Computed values

Q: What does ωB97X-D3(BJ) give for gaseous SnH2Cl2⁻ (doublet, anion of: dichlorodihydridotin)?
A: The Hirshfeld atomic charge of Sn is 0.15 e, the Hirshfeld atomic charge of each H is -0.12 e, the Hirshfeld atomic charge of each Cl is -0.46 e, the Hirshfeld ρs(Sn) is 0.61, the Hirshfeld Nα − Nβ for each H atom is 0.05 and the Hirshfeld Nα − Nβ for each Cl atom is 0.14.

Q: What does RPBE//rev-vdW-DF2 give for AlCl_ads → Al_ads + Cl_ads on the (111) surface of molybdenum (remark: this method puts whole depositions too far uphill)?
A: The ΔEr (each adsorbed species calculated separately) is -0.25 eV.

Task: estimate the HSE06 result for a single O-for-B substitution adjacent to adsorbed atomic hydrogen in a monolayer of hexagonal BN in vacuum (remark: the same atoms are lower as another defect; depends on the cell's size; a lower bound, as the guest's own compounds aren't counted; not checked against measurements).
Answer: E_form (neutral), B-rich, O from O2(g) and H from H2(g) 5.46 eV and E_form (neutral), N-rich, O from O2(g) and H from H2(g) 2.79 eV

Task: estimate the binary-encounter-Bethe (BEB) theory on Hartree-Fock orbitals with an ωB97M-V threshold result for gaseous AsOI2 (name: diiodooxoarsenic) (remark: not checked against measurements).
Answer: total cross section for ionization by electron impact at 70 eV 14.0 Å², total cross section for ionization by electron impact at 100 eV 13.1 Å², total cross section for ionization by electron impact at 200 eV 9.80 Å², total cross section for ionization by electron impact at 500 eV 5.51 Å² and total cross section for ionization by electron impact at 1000 eV 3.28 Å²

Task: estimate the r²SCAN+rVV10 result for one NO molecule in Si4O5N2 in non-crystalline form (lowest-energy solute site in one amorphous cell, centred 2.6 Å from the nearest atom of the solute-free host, minimum solute–host separation r(N–O) = 2.75 Å) (remark: not checked against measurements; a learned potential made the glass; the search can miss sites where the gas takes an electron or reacts).
Answer: binding energy of the dissolved species in the host (free gas as zero, negative if bound) -0.34 eV and zero-point energy (ZPE) contribution to the energy of solution 0.05 eV

Task: estimate the PBEsol + dilute-defect thermodynamics result for a Ni-on-Si antisite defect in Ni3Si [Pm-3m, no. 221] (remark: not checked against measurements; uses lower magnetic states in which it wasn't relaxed).
Answer: E_f^eff (300 °C, stoichiometric) 1.18 eV, effective defect formation energy E_f,eff from the local Arrhenius slope of concentration at 300 °C, off-stoichiometric with 0.2 at.% excess Ni 0.00 eV and effective defect formation energy E_f,eff from the local Arrhenius slope of concentration at 300 °C, off-stoichiometric with 0.2 at.% excess Si 2.37 eV

Q: What does r²SCAN+rVV10//rev-vdW-DF2 give for the surface reaction CHNHCHC_ads → CCHNHC_ads + H_ads on single-crystal Ni(111) (remark: the same calculation in rev-vdW-DF2 missed its lab check)?
A: The forward activation barrier from the adsorbed reactant is 0.46 eV.

Task: estimate the optB88-vdW//rev-vdW-DF2 result for the surface reaction IrF4_ads → IrF3_ads + F_ads on single-crystal Ir(111) (remark: the same calculation in rev-vdW-DF2 missed its lab check).
Answer: forward activation barrier from the adsorbed reactant 0.33 eV

Task: estimate the RPBE ΔSCF on r²SCAN+rVV10 geometries result for a surface Ru atom (bonded to 6 Al and 4 Ru, and to Cl of the adsorbate; 0.1 Å above the adsorbate-free surface's top heavy atom; one of 3 alike) beside intact adsorbed MoOCl4 on clean RuAl(110) slab (θ = 1.00 nm⁻²) (remark: its lab check passed, but had no case like this; at best metastable, as a reacted form is lower).
Answer: binding energy offset of the ruthenium 3d5/2 photoemission peak from the substrate's own peak 0.06 eV

Task: estimate the LAK on r²SCAN geometries result for a Ga atom (with a share of the trapped electrons; neighbours O at 1.94, 1.97 and 1.98 Å; nearest metal Zn at 2.55 Å; 1.5 Å from the defect) at an O vacancy (charge 0; the missing O was bonded to 1 Ga and 2 Zn; nearest metals Ga at 1.5 Å, Zn at 1.7 Å, Zn at 2.8 Å, In at 3.1 Å and Ga at 3.6 Å) in a-InGaZnO4 (low density, 4.75 g/cc) (remark: such values missed their lab check; a learned potential made the glass).
Answer: ⁷¹Ga C_Q -26.2 MHz and electric field gradient asymmetry parameter 0.58

Task: estimate the r²SCAN on r²SCAN+rVV10 geometries result for reacted trisilylamine (split into H8NSi3 (on Al and O) and H (on Al)) on Al2O3(0001) (α phase, clean surface) (θ = 0.73 nm⁻²) (remark: other products may be lower).
Answer: vacuum level with the adsorbate relative to that of the adsorbate-free surface 0.70 eV

Q: What does r²SCAN give for substitutional C complexed with substitutional Zn in diamond cubic Si (spin magnetic moments of 2 and 1 μB in charge states 0 and -1, respectively) (remark: the spin is unsure; depends on the cell's size)?
A: The configuration coordinate displacement ΔQ for the 0/-1 transition is 1.18 amu^½ Å and the largest shift in atomic position between the relaxed 0 and -1 charge states is 0.07 angstrom.

Task: estimate the ωB97X-D3(BJ) result for gaseous Ir(O2CH)2⁺ (triplet, cation of: bis(formato)iridium).
Answer: Hirshfeld atomic charge of Ir 0.80 e, Hirshfeld charge on each formato ligand 0.10 e, Hirshfeld ρs(Ir) 1.78 and Hirshfeld spin population on each formato ligand 0.11

Q: What does transition-state theory on r²SCAN+rVV10 give for the reaction O-H* + HfI4 → O-HfI3* + HI on amorphous TiO2 with 4.1 OH per nm² (1.46 nm² cell, gas at 10 Pa) (remark: not checked against measurements; one patch of a glass that a learned potential made)?
A: The Arrhenius activation energy for desorption of the gaseous product at 250 °C is 0.44 eV, the log10 of the pre-exponential of the product desorption step in s⁻¹ at 250 °C is 15.3 and the log10 of the desorption rate constant of the gaseous product in s⁻¹ at 250 °C is 11.0.

Task: estimate the HSE06 at r²SCAN's lattice result for a substitutional C impurity at the N site in sinoite (Si2N2O) (charge +1, C1 symmetry, atom: the defect's C, with 3 Si as neighbours).
Answer: ωE (stiffest axis, all other atoms clamped) 833 cm-1

Task: estimate the one-shot HSE06 on r²SCAN+rVV10 orbitals and geometries result for a free-standing fluorite (Fm-3m) CeO2(110) slab with 5 cation layers (clean slab) (remark: not checked against measurements).
Answer: surface energy γ (mean of both faces) 1.19 J/m2 and energy relative to the bulk cubic (fluorite, Fm-3m) phase 617.2 meV per cation

Q: What does HSE06 on r²SCAN geometries give for a Ga atom (bonded to 5 O at 1.82 to 2.01 Å) in amorphous In-Ga-Zn oxide (In:Ga:Zn = 1:3:2) (defect-free, quenched sample 3) (remark: such values missed their lab check; a learned potential made the glass)?
A: The ⁷¹Ga C_Q is -17.6 MHz.

Task: estimate the LC-ωPBE-D3(BJ)/SMD//B3LYP-D4 with no outer waters result for the aqueous conversion of [Al(C4H4O4)(H2O)5]⁺ (octahedral, singlet, ligand bound by 1 carboxyl O) to [Al(C4H4O4)(H2O)4]⁺ (octahedral, singlet, ligand bound by 2 carboxyl O) (balanced by liquid water; ligand, in any protonation state: succinate) (remark: not checked against measurements).
Answer: ΔG° at 25 °C 2.5 kJ mol⁻¹

Q: What does binary-encounter-Bethe (BEB) theory on Hartree-Fock orbitals with an ωB97M-V threshold give for gaseous Si(OH)(OtBu) (name: (tert-butoxo)(hydroxo)silicon) (remark: not checked against measurements)?
A: The maximum total electron ionization cross section σ_max is 16.3 Å² and the electron ionization (EI) cross-section peak energy is 78 eV.

Q: What does PBEsol give for polar o-ZrO2 with 9.38% of the cations replaced by Ba and 4.69% of the O sites left vacant as compensation (fully relaxed, single Zr29Ba3O61 SQS) (remark: not checked against measurements; the polar phase is strongly distorted)?
A: The bulk modulus (Voigt–Reuss–Hill average) is 165 GPa and the Hill-averaged shear modulus is 67 GPa.

Task: estimate the r²SCAN result for O_i in a-In-Ga-Zn-O (In:Ga:Zn = 5:1:6) (charge -2, as an oxide ion, with O bonded to Zn at 2.00 Å, Zn at 2.02 Å, In at 2.08 Å) (remark: a learned potential made the glass).
Answer: ω_max of the defect (harmonic, host fixed) 507 cm-1 and Bader charge of that O -1.27 e

Task: estimate the transition-state theory on HSE06-D3(BJ)//r²SCAN+rVV10 result for the reaction F* + H* → HF(g) (recombinative desorption) at two bonded surface atoms (Si-F and Ge-H) on otherwise hydrogen-terminated Si(110) surface (lateral cell size 1.25 nm²) (remark: r2SCAN+rVV10 missed its lab check on barriers; the products lie above the transition state).
Answer: common logarithm of the barrier-crossing rate coefficient in s⁻¹ at 400 °C -7.1, common logarithm of the barrier-crossing rate coefficient in s⁻¹ at 600 °C -2.4, common logarithm of the barrier-crossing rate coefficient in s⁻¹ at 800 °C 0.6 and common logarithm of the barrier-crossing rate coefficient in s⁻¹ at 1000 °C 2.6

Task: estimate the RPBE result for hcp Ru (10-17)[1-210] symmetric tilt grain boundary (remark: the same calculation in r2SCAN missed its lab check).
Answer: σGB (grain boundary energy) 1.585 J/m2

Q: What does r²SCAN on rescaled PBEsol geometries give for a freestanding 1.27 nm (100) film of CoAl [Pm-3m, no. 221] (9 atomic layers thick, Al-terminated top and bottom, current in the [011] direction at 300 K) (remark: not checked against measurements)?
A: The ballistic conductance per unit width G/W is 9.64 G₀/nm, the Sharvin conductance per unit area is 0.588 ×10¹⁵ S/m², the area-normalized ballistic conductance relative to bulk is 1.55, the electrical conductivity normalized to the bulk value for the same constant relaxation time is 1.60 and the majority-spin fraction of the ballistic conductance is 72 %.